Simulation summary

Calculations on Ti3Bi2 (space group #166) with PET-OMat-S (machine-learned potential) yield a ΔH_f of -0.17 eV per atom. With DFT (PBEsol), we obtain for Cd2ZnS3 (space group #36) a ΔH_f of -0.69 eV per atom.